- gas-phase ion-pair formation e⁻ + Co(C2Me2)(CO)2(NO) → Co(CO)2(NO)⁻ + MeC≡CMe⁺ + e⁻, C2Me2: 2-butyne: r2SCAN-D4//ωB97X-D3(BJ) (remark: not checked against measurements) thermochemical threshold E<sub>th</sub>(0 K) 8.20 eV
- gas-phase dissociative ionization e⁻ + Rh(iPr-amd)(C2H4) → Rh(C2H4) + iPr-amd⁺ (rearranged) + 2 e⁻, iPr-amd: N,N'-diisopropylacetamidinato: ωB97M-V//ωB97X-D3(BJ) (remark: not checked against measurements) thermochemical threshold E<sub>th</sub>(0 K) 8.64 eV
- gas-phase ion-pair formation e⁻ + LaCl3(NCMe) → LaCl2(NCMe)⁺ + Cl⁻ + e⁻, NCMe: acetonitrile: CCSD(T)//ωB97X-D3(BJ) (remark: not checked against measurements) thermochemical threshold E<sub>th</sub>(0 K) 6.91 eV
- the gas-phase ion-pair formation e⁻ + TiPh(OMe)3 → TiPh(OMe)2⁺ (rearranged) + OCH3⁻ + e⁻: ωB97M-V//ωB97X-D3(BJ) (remark: not checked against measurements) thermochemical threshold E<sub>th</sub>(0 K) 9.12 eV
- gas-phase dissociative electron attachment e⁻ + SiMe2(OEt)2 → SiMe(OEt)2 + CH3⁻: CCSD(T)//ωB97X-D3(BJ) (remark: not checked against measurements) thermochemical threshold E<sub>th</sub>(0 K) 4.02 eV
- gas-phase dissociative electron attachment e⁻ + YCp2(SH) → YCp(SH) + Cp⁻: PBE0-D3(BJ)//ωB97X-D3(BJ) (remark: not checked against measurements) thermochemical threshold E<sub>th</sub>(0 K) 2.81 eV
- gas-phase dissociative ionization e⁻ + AsH(OiPr)2 → As(OiPr)2⁺ + H + 2 e⁻: B2GP-PLYP-D3(BJ)//ωB97X-D3(BJ) (remark: not checked against measurements) thermochemical threshold E<sub>th</sub>(0 K) 9.32 eV
- gas-phase dissociative ionization e⁻ + AsMe2(SiMe3) → AsMe(SiMe3) + CH3⁺ + 2 e⁻: CCSD(T)//ωB97X-D3(BJ) (remark: not checked against measurements) thermochemical threshold E<sub>th</sub>(0 K) 12.48 eV
- gas-phase dissociative ionization e⁻ + Si(OMe)3(dmae) → Si(OMe)3 + dmae⁺ (rearranged) + 2 e⁻, dmae: 2-dimethylaminoethoxo: PBE0-D3(BJ)//ωB97X-D3(BJ) (remark: not checked against measurements) thermochemical threshold E<sub>th</sub>(0 K) 9.86 eV
- gas-phase dissociative electron attachment e⁻ + InMe2(SiMe3) → InMe(SiMe3)⁻ + CH3: CCSD(T)//ωB97X-D3(BJ) (remark: not checked against measurements) thermochemical threshold E<sub>th</sub>(0 K) 1.26 eV
- the gas-phase dissociative ionization e⁻ + Co(acac)(CO) → Co(acac) + CO⁺ + 2 e⁻, acac: acetylacetonato: ωB97M-V//ωB97X-D3(BJ) (remark: not checked against measurements) thermochemical threshold E<sub>th</sub>(0 K) 15.83 eV
- the gas-phase ion-pair formation e⁻ + BH(tBu)2 → BH(tBu)⁺ (rearranged) + tBu⁻ + e⁻: PBE0-D3(BJ)//ωB97X-D3(BJ) (remark: not checked against measurements) thermochemical threshold E<sub>th</sub>(0 K) 9.78 eV
- gas-phase dissociative electron attachment e⁻ + VCl3(OSiMe3) → VCl2(OSiMe3) + Cl⁻: B2GP-PLYP-D3(BJ)//ωB97X-D3(BJ) (remark: not checked against measurements) thermochemical threshold E<sub>th</sub>(0 K) -0.10 eV
- gas-phase dissociative attachment (e + Nb(SH)<sub>5</sub> → SH + Nb(SH)<sub>4</sub>⁻): CCSD(T)//ωB97X-D3(BJ) (remark: not checked against measurements; a large triples correction; a ground state's spin is unsure) thermochemical threshold E<sub>th</sub>(0 K) 0.24 eV
- the gas-phase dissociative ionization e⁻ + Hf(NMe2)3(SMe) → Hf(NMe2)3 + SMe⁺ (rearranged) + 2 e⁻: B2GP-PLYP-D3(BJ)//ωB97X-D3(BJ) (remark: not checked against measurements) thermochemical threshold E<sub>th</sub>(0 K) 12.09 eV
- gas-phase ion-pair formation e⁻ + Nb(SiMe3)Cl4 → Nb(SiMe3)Cl3⁺ + Cl⁻ + e⁻: PBE0-D3(BJ)//ωB97X-D3(BJ) (remark: not checked against measurements; a ground state's spin is unsure) thermochemical threshold E<sub>th</sub>(0 K) 6.96 eV
- gas-phase ion-pair formation e⁻ + SnCl(NMe2)2 → SnCl(NMe2)⁻ + NMe2⁺ (rearranged) + e⁻: ωB97M-V//ωB97X-D3(BJ) (remark: not checked against measurements) thermochemical threshold E<sub>th</sub>(0 K) 5.53 eV
- gas-phase dissociative ionization e⁻ + SnMe3(OMe) → SnMe3 + OCH3⁺ (rearranged) + 2 e⁻: CCSD(T)//ωB97X-D3(BJ) (remark: not checked against measurements) thermochemical threshold E<sub>th</sub>(0 K) 10.77 eV
- gas-phase dissociative electron attachment e⁻ + MnCp(CO)2(NH3) → MnCp(CO)(NH3)⁻ (as loosely held pieces) + CO: B2GP-PLYP-D3(BJ)//ωB97X-D3(BJ) (remark: not checked against measurements; the double hybrid and the other functionals disagree) thermochemical threshold E<sub>th</sub>(0 K) 2.72 eV
- the gas-phase dissociative ionization e⁻ + GeMe3(NiPr2) → GeMe2(NiPr2)⁺ + CH3 + 2 e⁻: B2GP-PLYP-D3(BJ)//ωB97X-D3(BJ) (remark: not checked against measurements) thermochemical threshold E<sub>th</sub>(0 K) 8.61 eV
- process AsH<sub>2</sub>(NiPr<sub>2</sub>)(g) + e⁻ → AsH(NiPr<sub>2</sub>)(g) + H⁺(g) + 2e⁻: r2SCAN-D4//ωB97X-D3(BJ) (remark: not checked against measurements) thermochemical threshold E<sub>th</sub>(0 K) 16.24 eV
- gas-phase ion-pair formation e⁻ + Y(NH2)(NMe2)2 → Y(NH2)(NMe2)⁺ + NMe2⁻ + e⁻: B2GP-PLYP-D3(BJ)//ωB97X-D3(BJ) (remark: not checked against measurements) thermochemical threshold E<sub>th</sub>(0 K) 8.45 eV
- the gas-phase ion-pair formation e⁻ + AlCl(NiPr2) → Al(NiPr2)⁺ + Cl⁻ + e⁻: CCSD(T)//ωB97X-D3(BJ) (remark: not checked against measurements) thermochemical threshold E<sub>th</sub>(0 K) 7.27 eV
- gas-phase dissociative ionization e⁻ + BMe2(acac) → BMe(acac)⁺ + CH3 + 2 e⁻, acac: acetylacetonato: r2SCAN-D4//ωB97X-D3(BJ) (remark: not checked against measurements) thermochemical threshold E<sub>th</sub>(0 K) 7.89 eV
- gas-phase dissociative ionization e⁻ + Zr(NHtBu)(OMe)3 → Zr(OMe)3⁺ + NHtBu + 2 e⁻: ωB97M-V//ωB97X-D3(BJ) (remark: not checked against measurements) thermochemical threshold E<sub>th</sub>(0 K) 9.89 eV
- gas-phase dissociative ionization e⁻ + V(NtBu)I3 → VI3⁺ + NtBu + 2 e⁻: ωB97M-V//ωB97X-D3(BJ) (remark: not checked against measurements; the double hybrid and the other functionals disagree) thermochemical threshold E<sub>th</sub>(0 K) 12.42 eV
- gas-phase ion-pair formation e⁻ + GaCl3(NHMe2) → GaCl2(NHMe2)⁺ + Cl⁻ + e⁻: CCSD(T)//ωB97X-D3(BJ) (remark: not checked against measurements) thermochemical threshold E<sub>th</sub>(0 K) 7.41 eV
- gas-phase dissociative ionization e⁻ + La(NMe2)2(OH) → La(NMe2)2 + OH⁺ + 2 e⁻: r2SCAN-D4//ωB97X-D3(BJ) (remark: not checked against measurements) thermochemical threshold E<sub>th</sub>(0 K) 18.00 eV
- gas-phase dissociative electron attachment e⁻ + Mg(EtCp)(NH2) → Mg(NH2) + EtCp⁻: B2GP-PLYP-D3(BJ)//ωB97X-D3(BJ) (remark: not checked against measurements) thermochemical threshold E<sub>th</sub>(0 K) 1.78 eV
- the gas-phase dissociative ionization e⁻ + Mg(EtCp)F → Mg(EtCp) + F⁺ + 2 e⁻: PBE0-D3(BJ)//ωB97X-D3(BJ) (remark: not checked against measurements) thermochemical threshold E<sub>th</sub>(0 K) 23.30 eV
- gas-phase dissociative ionization e⁻ + NbEtF4 → NbF4⁺ + C2H5 + 2 e⁻: CCSD(T)//ωB97X-D3(BJ) (remark: not checked against measurements) thermochemical threshold E<sub>th</sub>(0 K) 10.48 eV
- gas-phase dissociative ionization e⁻ + Ni(OH)(dmap) → Ni(OH)⁺ + dmap + 2 e⁻, dmap: 1-dimethylamino-2-propoxo: ωB97M-V//ωB97X-D3(BJ) (remark: not checked against measurements) thermochemical threshold E<sub>th</sub>(0 K) 12.80 eV